Calculated properties

At the HISS level, Mn on Hf's site in HfSiO4 (space group I41/amd) (net spin 4 μB at charge +1 and 3 μB at charge 0) (remark: the spin is unsure; such values missed their lab check) shows a vertical emission energy for radiative capture of an electron by the defect in charge state +1 of 5.57 eV and a vertical optical ionization energy, hole to the valence band, initial charge state +1 of 2.64 eV.
According to hybrid DFT (HSE06), Ru_i in 4H-carborundum (space group P6_3mc, hexagonal) (net spin 0 μB at charge 0 and 1 μB at charge -1) (remark: one charge is never the lowest (negative U); such energies were too low in their lab check) has a vertical emission energy for radiative capture of an electron by the defect in charge state 0 of 0.18 eV, a vertical optical transition energy for electron ionization at q = -1 of 1.52 eV, a vertical photoluminescence energy for hole capture at charge -1 of 1.62 eV and a vertical optical ionization energy, hole to the valence band, initial charge state 0 of 2.96 eV.
At the hybrid DFT (HSE06) level, the (Si_Hf + W_Hf) complex in monoclinic hafnium dioxide (net spin 1 μB at charge +3 and 0 μB at charge +2) (remark: the same atoms are lower as another defect; such energies were too low in their lab check) shows a vertical emission energy for radiative capture of an electron by the defect in charge state +3 of 3.99 eV.
According to DD-r2SCAN, the (Al_Si + Si_i) complex in elemental silicon-I (net spin 1 μB at charge +2 and 0 μB at charge +1) (remark: it has rearranged away from the named sites; such values missed their lab check) has a vertical emission energy for radiative capture of an electron by the defect in charge state +2 of 0.93 eV, a vertical optical transition energy for electron ionization at q = +1 of 0.95 eV, a vertical photoluminescence energy for hole capture at charge +1 of 0.19 eV and a vertical optical ionization energy, hole to the valence band, initial charge state +2 of 0.21 eV.
According to HISS, O_C in diamond (carbon) (net spin 1 μB at charge +1 and 0 μB at charge 0) (remark: the spin is unsure; may be a broken-symmetry spin state; such values missed their lab check) has a vertical emission energy for radiative capture of an electron by the defect in charge state +1 of 2.38 eV, a vertical optical transition energy for electron ionization at q = 0 of 4.66 eV, a vertical photoluminescence energy for hole capture at charge 0 of 1.36 eV and a vertical optical ionization energy, hole to the valence band, initial charge state +1 of 3.64 eV.
According to DFT (r2SCAN), B_i in alpha-quartz silicon(IV) oxide (space group P3_221, trigonal) (net spin 1 μB at charge 0 and 0 μB at charge -1, in a metastable form at charge 0) (remark: one charge is never the lowest (negative U); such energies were too low in their lab check) has a vertical emission energy for radiative capture of an electron by the defect in charge state 0 of 1.13 eV, a vertical optical transition energy for electron ionization at q = -1 of 4.42 eV, a vertical photoluminescence energy for hole capture at charge -1 of 2.19 eV and a vertical optical ionization energy, hole to the valence band, initial charge state 0 of 5.47 eV.
According to hybrid DFT (HSE06), Os on Ti's site in rutile TiO2 (space group P42/mnm) (net spin 2 μB at charge +2 and 3 μB at charge +1) (remark: depends on the cell's size; such energies were too low in their lab check) has a vertical emission energy for radiative capture of an electron by the defect in charge state +2 of 1.24 eV and a vertical optical transition energy for electron ionization at q = +1 of 2.93 eV.
At the HISS level, Sb_La in hexagonal lanthanum(III) oxide (space group P-3m1, trigonal) (net spin 1 μB at charge -1 and 0 μB at charge -2, in a metastable form at charge -1) (remark: one charge is never the lowest (negative U); such values missed their lab check) shows a vertical emission energy for radiative capture of an electron by the defect in charge state -1 of 0.96 eV and a vertical optical transition energy for electron ionization at q = -2 of 3.16 eV.
At the HISS level, Fe_Y in bixbyite yttrium(III) oxide (on the Y site with 6 O neighbours at a mean 2.28 Å, net spin 4 μB at charge -1 and 3 μB at charge -2, in a metastable form at charge -1) (remark: the host also self-traps holes; such values missed their lab check) shows a vertical photoluminescence energy for hole capture at charge -2 of 4.51 eV.
At the hybrid DFT (HSE06) level, C_O in m-zirconium oxide (on the O site with 3 Zr neighbours at a mean 2.09 Å, net spin 2 μB at charge +2 and 1 μB at charge +1, in a metastable form at charge +1) (remark: one charge is never the lowest (negative U); the spin is unsure; the host also self-traps holes; such energies were too low in their lab check) shows a vertical photoluminescence energy for hole capture at charge +1 of 1.97 eV and a vertical optical ionization energy, hole to the valence band, initial charge state +2 of 4.06 eV.
According to DFT (r2SCAN), C on Al's site in α-Al2O3 (space group R-3c) (net spin 0 μB at charge +1 and 1 μB at charge 0) (remark: such energies were too low in their lab check) has a vertical emission energy for radiative capture of an electron by the defect in charge state +1 of 1.52 eV, a vertical optical transition energy for electron ionization at q = 0 of 5.41 eV, a vertical photoluminescence energy for hole capture at charge 0 of 1.74 eV and a vertical optical ionization energy, hole to the valence band, initial charge state +1 of 5.63 eV.
According to DD-r2SCAN, H_i in 3C-gallium monophosphide (net spin 1 μB at charge 0 and 0 μB at charge -1, in a metastable form at charge 0) (remark: one charge is never the lowest (negative U); such values missed their lab check) has a vertical emission energy for radiative capture of an electron by the defect in charge state 0 of 1.12 eV, a vertical optical transition energy for electron ionization at q = -1 of 2.11 eV, a vertical photoluminescence energy for hole capture at charge -1 of 0.25 eV and a vertical optical ionization energy, hole to the valence band, initial charge state 0 of 1.23 eV.
According to DFT (r2SCAN), the (Va_In + Va_O) complex in c-indium sesquioxide (on the In site with 6 O neighbours at a mean 2.19 Å, net spin 2 μB at charge +3 and 1 μB at charge +2) (remark: the same atoms are lower as another defect; one charge would lose its carrier to a band; such energies were too low in their lab check) has a vertical emission energy for radiative capture of an electron by the defect in charge state +3 of 1.23 eV.
According to HISS, B on Si's site next to a vacancy of N in beta-Si3N4 (space group P63/m) (on the N site with 3 Si neighbours at a mean 1.73 Å, net spin 1 μB at charge +1 and 0 μB at charge 0) (remark: one charge is never the lowest (negative U); such values missed their lab check) has a vertical emission energy for radiative capture of an electron by the defect in charge state +1 of 3.45 eV and a vertical optical ionization energy, hole to the valence band, initial charge state +1 of 3.17 eV.
At the DFT (r2SCAN) level, the (As_N + Va_N) complex in α-gallium mononitride (net spin 0 μB at charge +3 and 1 μB at charge +2, in a metastable form at charge +2) (remark: one charge is never the lowest (negative U); one charge would lose its carrier to a band; such energies were too low in their lab check) shows a vertical emission energy for radiative capture of an electron by the defect in charge state +3 of 1.56 eV and a vertical optical ionization energy, hole to the valence band, initial charge state +3 of 0.81 eV.
At the DD-r2SCAN level, Va_B in hexagonal boron nitride (net spin 2 μB at charge -1 and 1 μB at charge -2) (remark: such values missed their lab check) shows a vertical emission energy for radiative capture of an electron by the defect in charge state -1 of 1.22 eV, a vertical optical transition energy for electron ionization at q = -2 of 3.53 eV, a vertical photoluminescence energy for hole capture at charge -2 of 3.20 eV and a vertical optical ionization energy, hole to the valence band, initial charge state -1 of 5.51 eV.